Calculated properties

Compound & Symmetry & System & Theory & Remark & Result \\
\hline
diamond cubic Si & - & Pt_Si-Ge_Si pair, net spin moment: 0 μB for charge 0, 1 μB for charge -1 & r2SCAN & the spin is unsure; the pair isn't bound at some charges & total mass-weighted distortion ΔQ (0/-1) 2.97 amu^½ Å; maximum atomic displacement between charge states 0 and -1 0.18 Å \\
gaseous SiH(SH) & - & name: hydrido(sulfanyl)silicon & binary-encounter-Bethe (BEB) theory on G0W0 levels//ωB97X-D3(BJ) & not checked against measurements & electron energy at the ionization cross section maximum 56 eV \\
2H-AlN & - & O_N-Mg_Al pair, charge +1, spin 1/2, about Cs symmetry, nucleus: N with 4 Al at 1.89 to 1.90 Å, 2.92 Å from the atom with the most spin, mean of 2 alike & r2SCAN on HSE06 geometries & - & ¹⁴N NQCC 0.42 MHz; atomic spin population (Voronoi partitioning) 0.062 electrons \\
β-ZrF4(100) with one added ZrF4 unit & - & reaction ZrI3* + F* + HI(g) → ZrI4* + HF(g) at the added Zr atom (originally bonded to 6 F), 1.54 nm² surface cell & HSE06-D3(BJ)//r2SCAN+rVV10 & not checked against measurements & ligand uptake energy (negative = exothermic) 0.55 eV \\
surface step Ni(CH2CHCH2)2(ads) → Ni(CH2CHCH2)(ads) + CH2CHCH2(ads) on Al/Ni-terminated NiAl(110) with a preadsorbed CH3 coverage of 6.4 nm⁻² & - & surface cell area 0.94 nm² & optB88-vdW//rev-vdW-DF2 & the same calculation in rev-vdW-DF2 missed its lab check on clean surfaces' barriers; the barrier may be far too high, as the path may not begin at the reactant's lowest pose; the layer rearranges into a higher form than its reference, and a lower one may exist & activation energy (E_a) relative to the adsorbed reactant state 1.25 eV; E_TS relative to the gas-phase reactant 0.45 eV \\
H2 adsorbed on Rh(211) precovered with 2.2 hfac per nm² & - & 1.78 nm² cell, hfac: hexafluoroacetylacetonate & rev-vdW-DF2 & this method missed its lab check on clean surfaces; it may split as it lands; the search may have missed a lower arrangement of the layer; the clean surface's cell may differ in width & adsorption energy difference from the bare surface (positive if weaker) 0.26 eV \\
surface step Al(CH3)2* + CuI* → Al(CH3)2I* + Cu* on the Al/Cu-terminated (001) surface of η2-CuAl, indexed with b < c < a & - & - & rev-vdW-DF2 & this method missed its lab check & energy barrier measured from the isolated adsorbed reactants 0.72 eV \\
cassiterite (SnO2) & - & V_Sn-Ta_Sn pair, charge -2, spin 1/2, about C1 symmetry, nucleus: Sn with 6 O at 2.02 to 2.08 Å, 2.07 Å from the atom with the most spin & r2SCAN on HSE06 geometries & the isotropic part lacks core polarization & a_iso(¹¹⁹Sn) 256 MHz; anisotropic part (A∥ − a)/2 of the ¹¹⁹Sn hyperfine interaction 5.53 MHz \\
amorphous InGaZnO4 surface carrying 6.9 × 10¹⁴ OH/cm² & - & band of the torsion of OH bonded to Ga (one mode per cell) at the reacting site before the step O-H* + SiMe3(NMe2) → O-SiMe3* + HNMe2, cell area 1.2 nm² & PBEsol & such values missed their lab check in r2SCAN+rVV10; one small patch, and a learned potential made the glass & ω_harm 578 cm^-1 \\
clean Ir(111) surface & - & band of the bend of CH bonded to two C, Ir and Ru (the 2nd highest in wavenumber of 3 such; one mode per cell) at the reacting site after the step Ru(EtCp)2 → C14H17Ru* + H* (Ru(EtCp)2 dissociates at a C-H bond of an ethyl's CH3), cell area 1.0 nm² & PBEsol & not checked against measurements; the product may have lower forms & out-of-plane IR intensity per cell 0.0 km/mol \\
N-doped antipolar Pbca ZrO2 (3.12% of anion sites) with charge-compensating vacancies on 1.56% of the O sites & - & Zr32O61N2 supercell in its lowest-energy orientation, clamped to the 0% biaxially strained (001) plane of the polar phase & r2SCAN & not checked against measurements & theoretical band gap E_g (counting any defect levels) 3.64 eV \\
a-InGaZnO (In:Ga:Zn = 2:1:1) & - & O atom (neighbours Ga at 1.79 Å (which has 4 O), Ga at 1.89 Å (5 O), In at 2.13 Å (6 O); 3.44 Å from the defect) at an O vacancy holding two H (charge 0; as two H on metals; the missing O was bonded to 1 In, 2 Ga and 1 Zn; nearest metals Ga at 1.7 Å, Zn at 1.8 Å, In at 2.2 Å, Ga at 3.1 Å and In at 3.7 Å) & HSE06 ΔSCF on r2SCAN geometries & not checked against measurements; a learned potential made the glass & oxygen 1s core-level binding energy minus its mean value in the film without defects -0.31 eV \\
cubic Ni3 Si1 & Pm-3m, no. 221 & vacancy-mediated Sn diffusion, Sn substituting for Ni together with an Ni vacancy as the initial state, whose lowest-energy solute-vacancy complex places Sn on an Si site & r2SCAN & - & QTAIM (Bader) net atomic charge of Sn at the saddle point 0.50 e; Sn magnetic moment at the saddle point 0 μ_B; saddle-point relaxation volume 10.1 Å³; nearest tin-nickel distance at the transition state 2.46 Å; nearest tin-silicon distance at the transition state 2.64 Å \\
the reaction Si2H6* → 2 SiH3* on Mo(321) precovered with 5.4 Si per nm² & - & 1.11 nm² cell & harmonic transition-state theory on RPBE//rev-vdW-DF2 & the barrier may be far too high, as the top wasn't joined to the reactant; no saddle, as the path falls straight to the products; further bonds break past the saddle & base-10 logarithm of the reactive sticking coefficient at 300 °C 0.0 \\
In-Ga-O in the amorphous phase (In:Ga at. ratio 1:2) & - & Ga atom (with a share of the trapped electrons; neighbours O at 1.86, 1.88 and 1.90 Å; nearest metal In at 2.50 Å; 2.56 Å from the defect) at interstitial H (charge -1; as a hydroxyl; nearest metals Ga at 2.3 Å, Ga at 2.4 Å, Ga at 2.6 Å, Ga at 3.0 Å and In at 3.3 Å) & r2SCAN ΔSCF & not checked against measurements; a learned potential made the glass; metals trap two of the electrons, and in HSE06 such forms are almost never as stable as charge +1; without the cell's charged background, about 0.2 eV higher per unit of positive charge & gallium 2p core-level binding energy minus its mean value in the film without defects -0.20 eV \\
the transition state of the gas-phase ligand exchange Co(CH2CHCH2)(CO)3 + SiH2I2 → CoI(CO)3 + SiH2ICH2CHCH2 & - & singlet path & ωB97X-D3(BJ) & - & length of the developing silicon–carbon bond 1.90 Å; Mayer bond index for the forming Si-C bond 1.00 \\
I adatom on Co/Si-terminated CoSi(100) with 20.5 Co per nm² preadsorbed & - & surface cell area 1.17 nm² & RPBE//rev-vdW-DF2 & the same calculation in rev-vdW-DF2 missed its lab check on clean surfaces & surface binding energy of the adsorbate, E_b (negative if bound) -2.57 eV; adsorption energy difference from the bare surface (positive if weaker) -0.38 eV \\
bixbyite Y2O3 & - & Zr_Y-F_O pair, charge -1, spin 1/2, on the Y site with 6 O at a mean 2.28 Å, about C1 symmetry, nucleus: Y with 6 O at 2.23 to 2.36 Å, 3.76 Å from the atom with the most spin & r2SCAN on HSE06 geometries & - & atomic spin population (Voronoi partitioning) 0.115 electrons \\
Ta self-diffusion along the Σ7 (321)[-111] symmetric tilt grain boundary in bcc Ta & - & - & r2SCAN & this method missed its lab check; metastable, as the host can rebuild around the defect & Ta self-interstitial migration energy along [-111] 0.54 eV \\
a-InGaZnO (In:Ga:Zn = 4:1:1) & - & O vacancy with one H 3.5 Å away (charge 0; as H on metal; the missing O was bonded to 2 In, 1 Ga and 1 Zn; the metals nearest to the vacant site are Zn at 1.9 Å, In at 1.9 Å, Zn at 2.7 Å, In at 2.7 Å and In at 3.5 Å) & r2SCAN & not checked against measurements; a learned potential made the glass; it may ionize in a larger cell; this form is never the stable one in HSE06 & rms width of the whole ESR spectrum from In, Ga and H hyperfine coupling 155.1 mT; RMS field spread σ_B of the whole In, Ga and H EPR hyperfine pattern about its center of gravity (largest single-nucleus contribution excluded) 15.8 mT; fractional spin participation ratio in a supercell of approximately 170 atoms 0.060 \\
monoclinic HfO2 & P21/c & Ba on Hf's site next to a vacancy of O, on the O site with 3 Hf neighbours at a mean 2.08 Å, net spin 0 μB at charge +2 and 1 μB at charge +1 & HISS & one charge is never the lowest (negative U); the host also self-traps holes; such values missed their lab check & vertical valence-band-to-defect transition energy, initial charge +2 6.27 eV \\
hydroxylated α-Al2O3(1-102) (4.1 terminal OH/nm², 4.1 bridging OH/nm²) & - & surface Al atom (bonded to 5 O, and to O of the adsorbate; 1.6 Å below the adsorbate-free surface's top heavy atom) beside intact adsorbed acetylacetone (enol), coverage 0.82 × 10¹⁴ cm⁻² & r2SCAN+rVV10 & at best metastable, as a reacted form is lower & shortest Al–O bond 1.79 Å; largest bond length d(Al–O) 2.00 Å; aluminum–oxygen bond distance to the adsorbate 1.86 Å \\
surface reaction RhF6* → RhF5* + F* over MnP-structured RhSi(011), Si-terminated, axes b < a < c, with a preadsorbed Cl density of 7.6 per nm² & - & surface cell area 1.58 nm² & RPBE//rev-vdW-DF2 & the layer rearranges into a higher form than its reference, and a lower one may exist; an adsorbed state may be short-lived; it may split as it lands & activation energy (E_a) relative to the adsorbed reactant state 0.33 eV \\
amorphous SiOₓ with x = 1.75 (modelled as Si40O70) & - & reaction Si-Si + HCl → Si-Cl + H-Si of one molecule with one Si-Si bond, at one 2.35 Å bond picked for a low transition state, with the attacked Si bonded to 3 O and 1 Si, and the leaving Si to 3 O and 1 Si at angles of 105°, 112° and 116° to the bond, before the molecule comes & r2SCAN+rVV10 & the glass is a bond-switching model & q_Bader(attacked Si) 2.47 e; Bader charge on the leaving Si atom 2.44 e \\